Calculated properties

Q: What does r2SCAN give for the (111) surface of RuAl (space group Pm-3m) (15.5 Å slab, with a stepped cut in a cell of 4.22 × 7.30 Å, for the Ru atom 1.24 Å below the outermost atom) (remark: r2SCAN probably overstates the clean faces' magnetism)?
A: The QTAIM atomic charge is -1.38 e, the d_min(Ru-Al) is 2.587 angstrom and the local magnetic moment is 0.71 μ_B.

Q: What does PBEsol give for the band of the bend of OH bonded to Si (mixed with the motion of the slab's own bonds; Si-O stretch of OH bonded to Si; 2 modes per cell) at the reacting site before the step O-H* + RuCp2 → O-Ru(C5H5)* + CpH on hydroxylated α-cristobalite SiO2(101) (single silanols, 4.9 OH/nm²) (simulation cell of 1.6 nm²) (remark: not checked against measurements; rough, from few k-points)?
A: The total in-plane IR intensity per cell (both components added) is 110 km/mol.